We ran r²SCAN+rVV10 on W2C (010) on KO (111) and found that its closest atomic contact across the interface is 1.95 Å and its interface dipole is 3.06 eV.